At the r2SCAN level, CaLa2Rh4Ga3 (#115) shows a volume-specific absorption cross-section σ_abs/V of a small sphere in H₂O (400–700 nm) of 14 μm²/μm³ and a volume-specific absorption cross-section σ_abs/V of a small sphere in H₂O (700–1350 nm) of 5.8 μm²/μm³.
At the r²SCAN+rVV10 level, In5P3Te3 (#25) shows a volume-specific absorption cross-section σ_abs/V of a small sphere in H₂O (400–700 nm) of 5.6 μm²/μm³ and a volume-specific absorption cross-section σ_abs/V of a small sphere in H₂O (700–1350 nm) of 0.85 μm²/μm³.
According to r2SCAN, Sc5Mg2Ag2Zn (#127) has a volume-specific absorption cross-section σ_abs/V of a small sphere in H₂O (400–700 nm) of 24 μm²/μm³ and a volume-specific absorption cross-section σ_abs/V of a small sphere in H₂O (700–1350 nm) of 5.9 μm²/μm³.
According to r2SCAN, TaPd5Au2 (#139) has a volume-specific absorption cross-section σ_abs/V of a small sphere in H₂O (400–700 nm) of 11 μm²/μm³ and a volume-specific absorption cross-section σ_abs/V of a small sphere in H₂O (700–1350 nm) of 3.2 μm²/μm³.
According to r2SCAN, V4SnGeC2 (#187) has a volume-specific absorption cross-section σ_abs/V of a small sphere in H₂O (400–700 nm) of 14 μm²/μm³ and a volume-specific absorption cross-section σ_abs/V of a small sphere in H₂O (700–1350 nm) of 5.8 μm²/μm³.
According to r2SCAN, Sc4TaRh5 (#123) has a volume-specific absorption cross-section σ_abs/V of a small sphere in H₂O (400–700 nm) of 20 μm²/μm³ and a volume-specific absorption cross-section σ_abs/V of a small sphere in H₂O (700–1350 nm) of 6.2 μm²/μm³.
At the r2SCAN level, Pt3Au (#166) shows a volume-specific absorption cross-section σ_abs/V of a small sphere in H₂O (400–700 nm) of 14 μm²/μm³ and a volume-specific absorption cross-section σ_abs/V of a small sphere in H₂O (700–1350 nm) of 2.6 μm²/μm³.
At the r2SCAN level, DyAgGe (#189) shows a volume-specific absorption cross-section σ_abs/V of a small sphere in H₂O (400–700 nm) of 11 μm²/μm³ and a volume-specific absorption cross-section σ_abs/V of a small sphere in H₂O (700–1350 nm) of 3.8 μm²/μm³.
According to r2SCAN, ScAgIn (P-62m) has a volume-specific absorption cross-section σ_abs/V of a small sphere in H₂O (400–700 nm) of 15 μm²/μm³ and a volume-specific absorption cross-section σ_abs/V of a small sphere in H₂O (700–1350 nm) of 4.7 μm²/μm³.
According to r2SCAN, Sr2AuSi2 (#12) has a volume-specific absorption cross-section σ_abs/V of a small sphere in H₂O (400–700 nm) of 15 μm²/μm³ and a volume-specific absorption cross-section σ_abs/V of a small sphere in H₂O (700–1350 nm) of 7.4 μm²/μm³.
According to r2SCAN, LaMg9Al2 (I41/amd) has a volume-specific absorption cross-section σ_abs/V of a small sphere in H₂O (400–700 nm) of 11 μm²/μm³ and a volume-specific absorption cross-section σ_abs/V of a small sphere in H₂O (700–1350 nm) of 2.8 μm²/μm³.
According to r2SCAN, Y2Pt3Ge (#166) has a volume-specific absorption cross-section σ_abs/V of a small sphere in H₂O (400–700 nm) of 19 μm²/μm³ and a volume-specific absorption cross-section σ_abs/V of a small sphere in H₂O (700–1350 nm) of 4.4 μm²/μm³.
According to r²SCAN+rVV10, InSn2Bi (#123) has a volume-specific absorption cross-section σ_abs/V of a small sphere in H₂O (400–700 nm) of 6.0 μm²/μm³ and a volume-specific absorption cross-section σ_abs/V of a small sphere in H₂O (700–1350 nm) of 1.3 μm²/μm³.
According to r2SCAN, SrLaMgZn (#216) has a volume-specific absorption cross-section σ_abs/V of a small sphere in H₂O (400–700 nm) of 30 μm²/μm³ and a volume-specific absorption cross-section σ_abs/V of a small sphere in H₂O (700–1350 nm) of 6.7 μm²/μm³.
At the r2SCAN level, BaRhSn (#14) shows a volume-specific absorption cross-section σ_abs/V of a small sphere in H₂O (400–700 nm) of 22 μm²/μm³ and a volume-specific absorption cross-section σ_abs/V of a small sphere in H₂O (700–1350 nm) of 6.8 μm²/μm³.
According to r2SCAN, Zr2TiIr2In3 (#38) has a volume-specific absorption cross-section σ_abs/V of a small sphere in H₂O (400–700 nm) of 13 μm²/μm³ and a volume-specific absorption cross-section σ_abs/V of a small sphere in H₂O (700–1350 nm) of 3.6 μm²/μm³.
At the r2SCAN level, Hf2Rh2Cu2InAl (P-4m2) shows a volume-specific absorption cross-section σ_abs/V of a small sphere in H₂O (400–700 nm) of 14 μm²/μm³ and a volume-specific absorption cross-section σ_abs/V of a small sphere in H₂O (700–1350 nm) of 6.1 μm²/μm³.
According to r2SCAN, Ni20Sn3B6 (#225) has a volume-specific absorption cross-section σ_abs/V of a small sphere in H₂O (400–700 nm) of 17 μm²/μm³ and a volume-specific absorption cross-section σ_abs/V of a small sphere in H₂O (700–1350 nm) of 5.9 μm²/μm³.
At the r2SCAN level, Sc5Ni4Ge6 (Immm) shows a volume-specific absorption cross-section σ_abs/V of a small sphere in H₂O (400–700 nm) of 13 μm²/μm³ and a volume-specific absorption cross-section σ_abs/V of a small sphere in H₂O (700–1350 nm) of 4.6 μm²/μm³.
According to r2SCAN, ZrNbB4 (#191) has a volume-specific absorption cross-section σ_abs/V of a small sphere in H₂O (400–700 nm) of 18 μm²/μm³ and a volume-specific absorption cross-section σ_abs/V of a small sphere in H₂O (700–1350 nm) of 4.7 μm²/μm³.
According to r2SCAN, MgTiPd14 (#123) has a volume-specific absorption cross-section σ_abs/V of a small sphere in H₂O (400–700 nm) of 14 μm²/μm³ and a volume-specific absorption cross-section σ_abs/V of a small sphere in H₂O (700–1350 nm) of 3.3 μm²/μm³.
At the r2SCAN level, ScTi4Fe5 (P4/mmm) shows a volume-specific absorption cross-section σ_abs/V of a small sphere in H₂O (400–700 nm) of 7.1 μm²/μm³ and a volume-specific absorption cross-section σ_abs/V of a small sphere in H₂O (700–1350 nm) of 2.3 μm²/μm³.
At the r2SCAN level, CaY3Au2 (#26) shows a volume-specific absorption cross-section σ_abs/V of a small sphere in H₂O (400–700 nm) of 23 μm²/μm³ and a volume-specific absorption cross-section σ_abs/V of a small sphere in H₂O (700–1350 nm) of 7.5 μm²/μm³.
At the r2SCAN level, La2Pt2Ag (#127) shows a volume-specific absorption cross-section σ_abs/V of a small sphere in H₂O (400–700 nm) of 18 μm²/μm³ and a volume-specific absorption cross-section σ_abs/V of a small sphere in H₂O (700–1350 nm) of 6.4 μm²/μm³.
According to r²SCAN+rVV10, CaLa2InN (#123) has a volume-specific absorption cross-section σ_abs/V of a small sphere in H₂O (400–700 nm) of 19 μm²/μm³ and a volume-specific absorption cross-section σ_abs/V of a small sphere in H₂O (700–1350 nm) of 5.7 μm²/μm³.
At the r²SCAN+rVV10 level, 1T-PdSe2 (#164) shows a volume-specific absorption cross-section σ_abs/V of a small sphere in H₂O (400–700 nm) of 13 μm²/μm³ and a volume-specific absorption cross-section σ_abs/V of a small sphere in H₂O (700–1350 nm) of 3.8 μm²/μm³.
According to r2SCAN, TaRh3Ga2 (P4/mmm) has a volume-specific absorption cross-section σ_abs/V of a small sphere in H₂O (400–700 nm) of 14 μm²/μm³ and a volume-specific absorption cross-section σ_abs/V of a small sphere in H₂O (700–1350 nm) of 5.2 μm²/μm³.
At the r2SCAN level, Ag6Zn12Al (#148) shows a volume-specific absorption cross-section σ_abs/V of a small sphere in H₂O (400–700 nm) of 8.7 μm²/μm³ and a volume-specific absorption cross-section σ_abs/V of a small sphere in H₂O (700–1350 nm) of 2.4 μm²/μm³.
At the r2SCAN level, Sc2Cu7 (#166) shows a volume-specific absorption cross-section σ_abs/V of a small sphere in H₂O (400–700 nm) of 23 μm²/μm³ and a volume-specific absorption cross-section σ_abs/V of a small sphere in H₂O (700–1350 nm) of 4.5 μm²/μm³.
According to r2SCAN, Y2IrIn8 (#123) has a volume-specific absorption cross-section σ_abs/V of a small sphere in H₂O (400–700 nm) of 14 μm²/μm³ and a volume-specific absorption cross-section σ_abs/V of a small sphere in H₂O (700–1350 nm) of 4.2 μm²/μm³.
According to r2SCAN, SrRu2Ge2B (#123) has a volume-specific absorption cross-section σ_abs/V of a small sphere in H₂O (400–700 nm) of 13 μm²/μm³ and a volume-specific absorption cross-section σ_abs/V of a small sphere in H₂O (700–1350 nm) of 5.4 μm²/μm³.
At the r2SCAN level, Zr2TiPtN (#123) shows a volume-specific absorption cross-section σ_abs/V of a small sphere in H₂O (400–700 nm) of 17 μm²/μm³ and a volume-specific absorption cross-section σ_abs/V of a small sphere in H₂O (700–1350 nm) of 5.4 μm²/μm³.